Calculated properties

Calculations on the recoil ejection of MoO from the surface of ML MoS2:O (O in place of S, 8.6 per nm²) (kick along the outward normal to the group MoO as a whole with ligands that it shared with its neighbours, which has 3 Mo-S, 2 Mo-O and 2 O-Mo bonds to the surface and whose Mo lies 1.63 Å below the highest atom, 1.40 nm² cell at 0 K, one trajectory after a recoil of 18.8 eV) with r²SCAN molecular dynamics yield a local moment μ(MoO) (within atomic spheres, t = 9.37 fs) of 0.00 μB, a local moment μ(MoO) (within atomic spheres, t = 19.89 fs) of 1.29 μB, a local moment μ(MoO) (within atomic spheres, t = 30.86 fs) of 1.41 μB, a local moment μ(MoO) (within atomic spheres, t = 42.6 fs) of 1.85 μB, a local moment μ(MoO) (within atomic spheres, t = 55.1 fs) of 2.13 μB and a local moment μ(MoO) (within atomic spheres, t = 68.93 fs) of 1.85 μB.